Task: estimate the mBJ result for magnesium cadmium zinc oxide (MgCd2Zn3O6) (space group Cm) (ε_biax = +3.6% in the (100) plane, all other strains zero).
Answer: direction-averaged hole mass m_h (harmonic mean) 1.184 m0

Task: estimate the DFT-PBE result for intermetallic FePtCo6 (space group P4/mmm).
Answer: average DOS within approximately ±0.2 eV of the Fermi level 1.092 states/eV per atom, spin polarization ratio near the Fermi energy -68.20 % and maximum local spin moment 2.594 Bohr magnetons

Q: What does DFT-PBE give for terbium cobalt boride (Tb2Co21B6) (space group Fm-3m)?
A: The lattice parameter a is 10.67 Å.

Task: estimate the DFT-PBE result for barium scandium tantalum oxide (Ba2ScTaO6) (space group Amm2).
Answer: lattice parameter a 8.393 Å, lattice parameter b 5.877 Å, c 5.888 Å, calculated density 6.822 g/cm3, average nearest-neighbor distance 2.166 Å and minimum first-shell distance around O 1.958 Å

Task: estimate the PBE+U result for indium manganese iron oxide (In3Mn2FeO9) (space group Cmc2_1).
Answer: volume per atom 12.2 Å^3/atom

Task: estimate the DFT (LDA) result for BaVO3 (space group Pm-3m).
Answer: stiffness matrix element C44 143.4 GPa, Voigt-Reuss-Hill Poisson ratio ν_VRH 0.242, longitudinal sound speed in the polycrystalline material 7.510 km s⁻¹, isotropic aggregate V_S 4.382 km s⁻¹ and Debye temperature from elastic constants 640.0 K

Q: What does rigid-ion Morse (force field) give for ordered Mg0.75Zn0.25O (space group Pm-3m) (uniaxial strain ε = +2.4% along [111])?
A: The volume per atom is 9.5 Å^3/atom.

Q: What does DFT-r2SCAN give for an isolated sheet of tantalum disulfide?
A: The work function is 6.06 eV.